Simulation summary

1. Ca8PdN4 (F-43m): r2SCAN average Bader volume per Ca atom 16.0 Å^3, average Bader volume per Pd atom 50.1 Å^3, average Bader volume per N atom 23.6 Å^3
2. intermetallic Y$_2$MnFe (R3m): r2SCAN+rVV10 average Bader volume per Y atom 25.6 Å^3, average Bader volume per Mn atom 21.7 Å^3, average Bader volume per Fe atom 21.8 Å^3
3. CaZrNi2As2 (P63/mmc): r2SCAN average Bader volume per Ca atom 13.7 Å^3, average Bader volume per Zr atom 13.8 Å^3, average Bader volume per Ni atom 15.9 Å^3, average Bader volume per As atom 23.0 Å^3
4. intermetallic ScNiAl$_3$ (P2$_1$/m): r2SCAN average Bader volume per Sc atom 12.7 Å^3, average Bader volume per Ni atom 27.8 Å^3, average Bader volume per Al atom 13.4 Å^3
5. Ag5ZnF8 (I-4): r2SCAN average Bader volume per Ag atom 16.3 Å^3, average Bader volume per Zn atom 9.0 Å^3, average Bader volume per F atom 11.4 Å^3
6. intermetallic BaSr$_5$Ag$_6$ (Cmmm): r2SCAN average Bader volume per Ba atom 29.3 Å^3, average Bader volume per Sr atom 21.6 Å^3, average Bader volume per Ag atom 37.7 Å^3
7. intermetallic MoNi (P2$_1$/m): r2SCAN average Bader volume per Mo atom 14.0 Å^3, average Bader volume per Ni atom 11.8 Å^3
8. copper magnesium tin selenide (Cu$_2$MgSnSe$_4$) (I$\bar{4}$): r2SCAN average Bader volume per Cu atom 15.6 Å^3, average Bader volume per Mg atom 6.9 Å^3, average Bader volume per Sn atom 22.0 Å^3, average Bader volume per Se atom 33.0 Å^3
9. intermetallic Rh$_2$PdIn$_3$ (P4/mmm): r2SCAN average Bader volume per Rh atom 18.1 Å^3, average Bader volume per Pd atom 18.3 Å^3, average Bader volume per In atom 15.4 Å^3
10. intermetallic LaHg$_3$ (P6$_3$/mmc): r2SCAN average Bader volume per La atom 22.8 Å^3, average Bader volume per Hg atom 27.0 Å^3
11. intermetallic MgPt$_2$In (P4/mmm): r2SCAN average Bader volume per Mg atom 5.2 Å^3, average Bader volume per Pt atom 22.6 Å^3, average Bader volume per In atom 15.5 Å^3
12. KBPO$_4$F (Cc): r2SCAN average Bader volume per K atom 19.6 Å^3, average Bader volume per B atom 1.1 Å^3, average Bader volume per P atom 2.8 Å^3, average Bader volume per O atom 15.8 Å^3, average Bader volume per F atom 15.1 Å^3
13. Ca2YMg (P4mm): r2SCAN average Bader volume per Ca atom 23.5 Å^3, average Bader volume per Y atom 45.4 Å^3, average Bader volume per Mg atom 47.2 Å^3
14. C$_{15}$H$_{14}$CuIN$_6$O$_2$ (P$\bar{1}$): r2SCAN+rVV10 average Bader volume per Cu atom 14.4 Å^3, average Bader volume per C atom 10.0 Å^3, average Bader volume per O atom 13.4 Å^3, average Bader volume per N atom 11.6 Å^3, average Bader volume per H atom 6.6 Å^3, average Bader volume per I atom 49.5 Å^3
15. intermetallic SrAg (Cmcm): r2SCAN average Bader volume per Sr atom 23.5 Å^3, average Bader volume per Ag atom 39.8 Å^3
16. C$_{18}$H$_{14}$N$_2$ (C2/c): r2SCAN+rVV10 average Bader volume per C atom 10.7 Å^3, average Bader volume per H atom 6.4 Å^3, average Bader volume per N atom 16.1 Å^3
17. K6TaAs4 (P63mc): r2SCAN+rVV10 average Bader volume per K atom 24.0 Å^3, average Bader volume per Ta atom 18.3 Å^3, average Bader volume per As atom 49.6 Å^3
18. intermetallic Cr$_2$CoRh (Pmmm): r2SCAN average Bader volume per Cr atom 10.8 Å^3, average Bader volume per Co atom 13.1 Å^3, average Bader volume per Rh atom 17.1 Å^3
19. La8RuPd2C (P2/m): r2SCAN average Bader volume per La atom 32.1 Å^3, average Bader volume per Ru atom 36.6 Å^3, average Bader volume per Pd atom 35.6 Å^3, average Bader volume per C atom 19.5 Å^3
20. gallium chromium selenide GaCr$_2$Se$_4$ (Fd$\bar{3}$m): r2SCAN average Bader volume per Ga atom 16.4 Å^3, average Bader volume per Cr atom 11.1 Å^3, average Bader volume per Se atom 28.1 Å^3
21. rubidium lutetium nickel oxide RbLuNiO$_3$ (Cmcm): r2SCAN+U average Bader volume per Rb atom 25.9 Å^3, average Bader volume per Lu atom 11.9 Å^3, average Bader volume per Ni atom 11.2 Å^3, average Bader volume per O atom 16.5 Å^3
22. Sr3Ge2B6O16 (P-1): r2SCAN average Bader volume per Sr atom 16.6 Å^3, average Bader volume per Ge atom 7.6 Å^3, average Bader volume per B atom 1.3 Å^3, average Bader volume per O atom 13.9 Å^3
23. praseodymium cobalt germanide Pr$_3$CoGe$_2$ (Pnma): r2SCAN average Bader volume per Pr atom 23.9 Å^3, average Bader volume per Co atom 18.8 Å^3, average Bader volume per Ge atom 30.8 Å^3
24. Sr$_8$P$_5$Br (I$\bar{4}$): r2SCAN+rVV10 average Bader volume per Sr atom 20.2 Å^3, average Bader volume per P atom 40.2 Å^3, average Bader volume per Br atom 36.7 Å^3